β-(AlₓGa₁₋ₓ)₂O₃ (x = 0.625)/β-(AlₓGa₁₋ₓ)₂O₃ (x = 0.75) on β-Al₁.₅Ga₀.₅O₃(−201) by a dielectric-dependent hybrid with spin–orbit coupling (remark: this method failed a lab check: barrier for holes) => ΔEv (β-Al₁.₂₅Ga₀.₇₅O₃ relative to β-Al₁.₅Ga₀.₅O₃) 0.104 eV
amorphous ZrO₂/AlMg interface by DFT (r2SCAN) (remark: a learned potential made the glass; this method failed a lab check: effective work function on HfO₂) => effective work function 3.579 eV
ZnSnSb₂(100) covered by AlGaAs₂(001) [zincblende (100)] by r2SCAN+rVV10 with HSE06 band edges => ΔEv (AlGaAs₂ relative to ZnSnSb₂) -0.91 eV, ΔEc (AlGaAs₂ relative to ZnSnSb₂) 0.48 eV
TaSe₃(10-1)/Ba₂ZnN₂(101) interface by r2SCAN+rVV10 with HSE06 band edges (remark: this method failed a lab check: a barrier's change between two metals on one substrate) => Schottky barrier Φn 0.81 eV, Schottky barrier Φp 0.37 eV
Cmc21 Ge2ON2(110) on P42/nmc HfO2(100) by r2SCAN+rVV10 => interface separation energy 2.06 J/m^2, shortest nearest-neighbour distance across the interface 1.77 Å, dipole-induced potential shift at the interface 1.21 eV
ferroelectric orthorhombic HfO₂(100)/InNbO₄(010) interface by r2SCAN+rVV10 => interface separation energy 2.51 J/m^2, shortest nearest-neighbour distance across the interface 2.14 Å, dipole-induced potential shift at the interface 0.91 eV
Ni(111)/YH₂(111) interface by r2SCAN+rVV10 => interface separation energy 2.70 J/m^2, shortest nearest-neighbour distance across the interface 1.61 Å, ΔΦ (Ni relative to YH₂) 2.08 eV
Hf(0001)/ZnGa₂Se₄(100) interface by r2SCAN+rVV10 with HSE06 band edges (remark: this method failed a lab check: a barrier's change between two metals on one substrate) => Schottky barrier Φn 1.20 eV, Schottky barrier Φp 1.23 eV
BaTiF₆(10-10)/orthorhombic BiVO₄(010) interface by r2SCAN+rVV10 => interface separation energy 0.47 J/m^2, shortest nearest-neighbour distance across the interface 2.55 Å, dipole-induced potential shift at the interface -0.25 eV
R3m InSe(0001) on P63/mmc MoS2(0001) by r2SCAN+rVV10 => interface separation energy 0.24 J/m^2, shortest nearest-neighbour distance across the interface 3.38 Å, dipole-induced potential shift at the interface 0.03 eV
TiIr3 on GaN(10-10) by r2SCAN with HSE06 band edges (remark: this method failed its lab check) => Schottky barrier Φn 1.10 eV, Schottky barrier Φp 2.05 eV
tetragonal PbTiO₃(100)/YOF(0001) interface by r2SCAN+rVV10 => interface separation energy 0.58 J/m^2, shortest nearest-neighbour distance across the interface 2.09 Å, dipole-induced potential shift at the interface 0.19 eV
Sr0.5Pb0.5ZrO3/LaSc0.25Lu0.75O3 on LaSc0.25Lu0.75O3(001) by a dielectric-dependent hybrid with spin–orbit coupling => ΔEv (Sr₀.₅Pb₀.₅ZrO₃ relative to LaSc₀.₂₅Lu₀.₇₅O₃) 0.406 eV, theoretical bandgap of Sr₀.₅Pb₀.₅ZrO₃ 4.373 eV, theoretical bandgap of LaSc₀.₂₅Lu₀.₇₅O₃ 6.296 eV
α-Ga₂O₃(0001)/HfRu interface by r2SCAN with HSE06 band edges (remark: this method failed its lab check) => Schottky barrier Φn -0.21 eV, Schottky barrier Φp 4.83 eV
rutile-structured MgF₂(110)–Ta(110) interface by r2SCAN+rVV10 with HSE06 band edges => Schottky barrier Φn 2.66 eV
4H-SiC/amorphous Ga₀.₈Zr₀.₂O₁.₆ interface by DFT (r2SCAN) (remark: a learned potential made the glass) => gate insulator density ρ_ins 4.921 g/cm^3, optical permittivity of the dielectric 3.559